Simulation summary

- (11-20) NiAs-type NbS surface, 8.1 Å film: DFT-PBEsol vacuum work function 3.95 eV
- (100) alpha-WB surface [I4_1/amd], 7.8 Å film: HSEsol vacuum work function 4.74 eV
- (101) Ti4CoPd surface [P4/mmm], 11.4 Å film: r2SCAN+rVV10 vacuum work function 3.40 eV
- ordered Ba0.5Sr0.5, (001) slab, about 10 Å thick, with La for the outermost Ba: BEEF-vdW vacuum work function 2.83 eV
- (100) MnCo4Ni8 surface [C2/m], 11.7 Å film: DFT-HSE06 vacuum work function 4.04 eV
- HfTa3Si2 [Fmm2], (110) surface, 8.8 Å film: DFT-r2SCAN vacuum work function 3.89 eV
- InSnBi [P3m1], (11-20) surface, 8.5 Å film: DFT-HSE06 vacuum work function 4.12 eV
- FeSi, (110) slab, about 14 Å thick, with Os for the outermost Fe: DFT-PBEsol vacuum work function 4.85 eV